amorphous InGaZnO4 of low density (4.75 g/cm³), O atom (bonded to 2 Ga and 1 Zn; 3.23 Å from the defect) at interstitial H (charge +1; as a hydroxyl; nearest metals Zn at 2.6 Å, In at 2.6 Å, In at 2.7 Å, Ga at 3.3 Å and Ga at 3.6 Å) | DFT-r2SCAN (remark: not checked against measurements; a learned potential made the glass; includes a lasting rearrangement of the glass; without the cell's charged background, about 0.2 eV higher per unit of positive charge; with the core hole its sign may differ) | O 1s XPS binding energy shift (initial-state approximation) referenced to the mean of all O sites in the defect-free film -0.22 eV | O 1s binding energy shift without final-state effects, relative to the same atom in the absence of the defect 0.17 eV
amorphous In-Ga-Zn-O (In:Ga:Zn = 3:1:2), Zn atom (bonded to 4 O; 3.95 Å from the defect) at an O vacancy holding one H (charge +1; as H on metal; the missing O was bonded to 3 In; nearest metals In at 2.0 Å, In at 2.3 Å, In at 2.5 Å, Zn at 3.6 Å and In at 3.7 Å) | DFT-r2SCAN (remark: such values missed their lab check; a learned potential made the glass) | ⁶⁷Zn C_Q 20.9 MHz | quadrupole asymmetry parameter η 0.59
the reaction CCH2CH2CCCHCHC* + O* → CCHCH2CCCHCHC* + OH* on Ru(0001) | RPBE//rev-vdW-DF2 (remark: not checked against measurements) | reaction energy at infinite separation of the adsorbed species 0.68 eV
bare m-ZrO2(-111) with adsorbed WF6, coverage 0.75 per nm², intact | r²SCAN+rVV10 (remark: at best metastable, as a reacted form is lower in r2SCAN+rVV10) | min. d(F–Zr), adsorbate F to surface Zr 2.16 angstrom | min. d(W–O), adsorbate W to surface O 1.86 angstrom | largest W-F bond length change upon adsorption 0.239 angstrom
gas-phase dissociative ionization e⁻ + SnCl(OEt) → SnCl + OEt⁺ (rearranged) + 2 e⁻ | ωB97M-V//ωB97X-D3(BJ) (remark: not checked against measurements) | thermodynamic threshold energy at 0 K 9.66 eV
gallium mononitride (GaN), Cu interstitial (Cu_{i}), charge +1 | DFT-r2SCAN | Cu–N interatomic distance (3 closest N neighbours) 2.00 angstrom | radial force constant kr between Cu and each of its 3 nearest N neighbours 6.6 eV/Å² | Cu–Ga interatomic distance (3 closest Ga neighbours) 2.37 angstrom | radial force constant kr between Cu and each of its 3 nearest Ga neighbours 5.3 eV/Å² | distance from Cu to each of its 4th through 6th closest Ga neighbors 2.40 angstrom | k_stretch(Cu–Ga) for the 4th–6th nearest Ga 4.6 eV/Å²
aqueous-phase reaction of H3PO4 with SiH2(SiH3)-SiH3 (Si cluster model) that breaks the Si-Si bond, 3 further explicit waters, etchant at 1 mol/L, direct path with no adduct | ωB97M-V/SMD//B3LYP-D4 (remark: this method missed its lab check) | E_elec(RC) rel. to isolated reactants -29.1 kJ/mol | electronic energy of the transition state relative to the separated reactants (Si-O forms, Si-Si breaks and 2 H transfers) 80.9 kJ/mol | electronic energy of the post-reactive complex measured from the reactants at infinite separation -92.8 kJ/mol
electron-induced ion-pair dissociation of gaseous WCl5(NH2) into NH2⁺ and WCl5⁻ | ωB97M-V//ωB97X-D3(BJ) (remark: not checked against measurements; far from the other functionals) | thermodynamic threshold energy at 0 K 9.63 eV
a-SiO2 slab with 4.1 surface OH per nm², reaction C2H3O2* + H2O → AcOH + OH* at a full inhibitor layer of acetic acid (bound by AcOH + OH* → C2H3O2* + H2O; 3.4 per nm²), 1.45 nm² cell, gas at 10 Pa | transition-state theory on ωB97M-V//r²SCAN+rVV10 (remark: r2SCAN+rVV10 missed its lab check on layers' densities and losses; one patch of a glass that a learned potential made; the saddle covers only part of the step; the slab has a lower form) | Arrhenius Ea of the reaction from the adsorbed state at 250 °C 0.55 eV | log10(k/s⁻¹) from the adsorbed state at 250 °C 6.3 | log10 kr (reverse reaction, kr in s⁻¹) at 250 °C 6.5 | log10 γ (γ = reaction probability per collision) at 250 °C -5.6
HfZrO4 (space group P21), interstitial C, an ordered alloy | r²SCAN with HSE06 band edges (remark: a lower state may be missing) | upper limit of the stable charge-state range 4 e | lowest stable charge state -2 e
monolayer GaTe in the GaSe structure on polar monolayer α-In2Se3, 1×1 on 1×1 cells, the polar layer strained to fit, the polar layer's dipole away from GaSe-type GaTe, which lies on its sixfold side | rev-vdW-DF2 (remark: not checked against measurements) | valence band maximum with respect to the top-surface vacuum level -5.311 eV | CBM energy referenced to the top-surface vacuum level -5.149 eV
bare W(110) slab, reaction Mo(C6H6)2 → C12H11Mo* + H* (by C-H scission) at a full inhibitor layer of aniline (bound by aniline → C6H6N* + ½ H2; 2.0 per nm²), 1.48 nm² cell, gas at 10 Pa | transition-state theory on optB88-vdW//r²SCAN+rVV10 (remark: not checked against measurements; a spectator ligand has slipped on or left its metal; a structure isn't fully relaxed; an unconfirmed saddle; assumes that the H is carried off; other bonds change too; with estimated vibrations) | base-10 logarithm of the per-site net rate in s⁻¹ at 150 °C, assuming no competing reactions -4.6 | base-10 logarithm of the per-site net rate in s⁻¹ at 250 °C, assuming no competing reactions -3.9 | base-10 logarithm of the per-site net rate in s⁻¹ at 350 °C, assuming no competing reactions -3.3
dissociation step HCp(ad) → Cp(ad) + H(ad) on the Al/Co termination of CoAl(110) | optB88-vdW//rev-vdW-DF2 (remark: not checked against measurements) | reaction energy at infinite separation of the adsorbed species -0.06 eV
nickel monosilicide (NiSi) (space group Pnma, #62), substitutional Sn impurity at the Si site (Sn_{Si}) | LAK + defect scattering theory (remark: not checked against measurements) | direction-averaged residual resistivity per atomic percent in the dilute limit 1.85 μΩ cm per at.%
CsCl-type rhodium aluminide, averaged over orientations, single crystal with fully diffuse surfaces | r²SCAN + a Boltzmann size-effect model (remark: not checked against measurements; its bulk resistivity comes from a calculation that missed its lab check) | film resistivity ρ at t = 5 nm, T = 295 K 19.6 μΩ·cm | film resistivity ρ at t = 10 nm, T = 295 K 12.8 μΩ·cm | film resistivity ρ at t = 20 nm, T = 295 K 8.91 μΩ·cm | film resistivity ρ at t = 50 nm, T = 295 K 6.19 μΩ·cm
the gas-phase reaction TiF → Ti + F | CCSD(T)//PBE0-D3(BJ) (remark: a ground state's spin is unsure) | bond dissociation energy at 298 K (as an enthalpy) 548.5 kJ/mol
bare Cu(111) slab, tricarbonyl(2,3-dimethylbutadiene)ruthenium adsorbed on a full inhibitor layer of ethanol (bound by EtOH → C2H5O* + ½ H2; 4.7 per nm²), less one molecule per cell,, 1.48 nm² cell, gas at 10 Pa | transition-state theory on optB88-vdW//r²SCAN+rVV10 (remark: not checked against measurements; with estimated vibrations) | log10 of the fractional coverage of physisorbed or chemisorbed intact molecules in equilibrium with the gas at 250 °C, not counting reactions -7.4
gaseous TeH(CF3), name: hydrido(trifluoromethyl)tellurium | CCSD(T)//ωB97X-D3(BJ) (remark: not checked against measurements) | IP_vert 9.41 eV | adiabatic ionization potential 9.24 eV | electron affinity E(optimized neutral) − E(optimized anion) 0.64 eV | E(neutral) − E(anion) at the anion's equilibrium geometry 1.74 eV
Co–acac bond cleavage in Co(acac)2 adsorbed on Co(0001) yielding surface-bound Co(acac) and acac fragments, acac: acetylacetonate | r²SCAN+rVV10//rev-vdW-DF2 (remark: this method puts whole depositions too far uphill; its magnetic state may differ from rev-vdW-DF2's; may be bound too weakly, as this method favours another spin) | reaction energy at infinite separation of the adsorbed species -0.04 eV
SO2 adsorbed on TiN(111), with a full layer of NH in the places of the next N, coverage 1.08 per nm², intact | vdW-DF2 (remark: not checked against measurements; an idealized termination) | adsorption energy (negative if bound) -0.72 eV
wurtzite AlN (space group P63mc), Bi on Al's site, neutral, 1e20 defects/cm³ | PBEsol (partly with r²SCAN force constants) + T-matrix and Boltzmann transport (remark: the same calculation in r2SCAN missed its lab check) | mode-averaged phonon-defect scattering rate at 2 THz with only the interatomic force constants (IFCs) perturbed 2.6 ns⁻¹ | mode-averaged phonon-defect scattering rate at 3 THz with only the interatomic force constants (IFCs) perturbed 28 ns⁻¹ | mode-averaged phonon-defect scattering rate at 4 THz with only the interatomic force constants (IFCs) perturbed 350 ns⁻¹ | mode-averaged phonon-defect scattering rate at 6 THz with only the interatomic force constants (IFCs) perturbed 120 ns⁻¹ | mode-averaged phonon-defect scattering rate at 8 THz with only the interatomic force constants (IFCs) perturbed 110 ns⁻¹ | mode-averaged phonon-defect scattering rate at 12 THz with only the interatomic force constants (IFCs) perturbed 46 ns⁻¹
parallel bilayer of WSi2N4 on MoSi2N4 in AbBcBbA CaAbAaC stacking, sites lettered from the bottom, anions in capitals, strained to a common lattice | optB86b-vdW (remark: not checked against measurements; sensitive to the choice of valence shells) | energy relative to AbBcBbA BcCaCcB stacking -0.05 meV per unit cell | interlayer distance between facing atomic planes 2.988 angstrom
amorphous In-Zn oxide (In:Zn = 1:1), O atom (bonded to 3 In and 1 Zn; 2.63 Å from the defect) at an O vacancy holding one H (charge +1; as H on metal; the missing O was bonded to 4 In; nearest metals In at 2.1 Å, In at 2.2 Å, In at 2.2 Å, In at 2.4 Å and Zn at 3.5 Å) | DFT-r2SCAN (remark: such values missed their lab check; a learned potential made the glass; the sign means little, as η is near 1) | oxygen-17 quadrupolar coupling C_Q 2.66 MHz | quadrupole asymmetry parameter η 0.96
a-TiO2 slab with 4.1 surface OH per nm², reaction O-H* + TiCl4 → O-TiCl3* + HCl, 1.46 nm² cell | rev-vdW-DF2//r²SCAN+rVV10 (remark: not checked against measurements; one patch of a glass that a learned potential made) | energy change of reaction from isolated reactants to adsorbed products -1.02 eV | E(separated products) − E(separated reactants) -0.64 eV | E_des of the gaseous product 0.38 eV
dissociation of cyclo[CH(CH2CH3)CH2CH2CH2CH2]* into cyclo[C(CH2CH3)CH2CH2CH2CH2]* and H* on the Ru/Si-terminated (110) slab of CsCl-type RuSi | rev-vdW-DF2 | C-H bond length in the transition state (breaking bond) 1.85 angstrom | transition-state imaginary-mode wavenumber with immobile slab atoms, sign dropped 423 cm⁻¹ | net QTAIM charge on the adsorbate in the transition state -0.23 e | E_ZPE(TS) − E_ZPE(IS) -0.15 eV
O vacancy in the near-interface region of amorphous Al2O3 on (001)-oriented bixbyite In2O3, 7.2 Å into the bixbyite In2O3 from interface 2, total charge +1, reaction: H in the O vacancy → the vacancy + H on a nearby anion | DFT-r2SCAN (remark: one path at one site in one model; may include a change elsewhere in the stack; an end point may not be fully relaxed; not checked against measurements) | forward reaction barrier 1.42 eV | ETS − EFS 0.67 eV | reaction energy, ΔE 0.75 eV
ionizing electron–W(CO)4(PF3) collision producing W(CO)3(PF3) + CO⁺ + 2e in the gas phase | ωB97M-V//ωB97X-D3(BJ) (remark: not checked against measurements) | thermodynamic threshold energy at 0 K 16.08 eV
the Σ67 (972)[-111] symmetric tilt grain boundary in fcc Rh | DFT-r2SCAN | radius of the largest interstitial hole, to the nearest nucleus 2.17 angstrom
gas-phase reaction Hf(OtBu)4 + H2S → Hf(OtBu)3(SH) + tBuOH | ωB97M-V//PBE0-D3(BJ) (remark: not checked against measurements) | enthalpy change of the reaction at 298 K 37.5 kJ/mol | reaction free energy at 298 K and 1 bar 34 kJ/mol | reaction free energy at 500 K and 1 bar 30 kJ/mol | reaction free energy at 700 K and 1 bar 25 kJ/mol
gas-phase reaction Rh(hfac)(chd) → Rh(chd) + hfac, chd: 1,3-cyclohexadiene, hfac: hexafluoroacetylacetonato | ωB97M(2)//PBE0-D3(BJ) (remark: not checked against measurements; a structure keeps a stray imaginary mode) | bond dissociation energy at 298 K (as an enthalpy) 508.1 kJ/mol
Cr–Ba pair (neutral atoms, isolated), lowest electronic state found, head-on collision, by centre-of-mass energy | scalar-relativistic ωB97M-V (remark: not checked against measurements) | classical turning point at 1 eV 2.346 angstrom | classical turning point at 3 eV 1.982 angstrom | classical turning point at 10 eV 1.659 angstrom | classical turning point at 30 eV 1.395 angstrom | classical turning point at 100 eV 1.108 angstrom | classical turning point at 300 eV 0.865 angstrom
Rh2Si (space group Pnma, #62), randomly distributed substitutional Rh on Si sites, 6.2 per 100 lattice sites, or 19% of the Si sites, atoms at rest, averaged over directions | r²SCAN + Kubo-Greenwood on PBEsol geometries (remark: not checked against measurements; may be somewhat high, as the method gives the perfect crystal a resistivity too; the perfect host distorts too) | residual electrical resistivity 107 μΩ·cm | residual resistivity per unit defect concentration 17 μΩ cm per % of sites